Calculated properties

Q: What does rev-vdW-DF2 give for Cu(hfac)(vtms) adsorbed on Al-terminated θ-CuAl2(001) precovered with 15.9 Al per nm² (1.83 nm² cell, hfac: hexafluoroacetylacetonate, vtms: vinyltrimethylsilane, SiC5H12) (remark: the surface itself rearranges; a bond is so stretched that an adsorbate may be little more than its pieces; an adsorbed state may be short-lived; it may split as it lands)?
A: The shortest bond from adsorbate Cu to surface Al is 2.44 Å, the shortest bond from adsorbate O to surface Al is 1.80 Å, the shortest bond from adsorbate C to surface Al is 2.12 Å, the Cu-C bond length within the adsorbate is 2.18 Å, the longest C-C bond length within the adsorbate is 1.52 Å and the longest C-Si bond length within the adsorbate is 1.89 Å.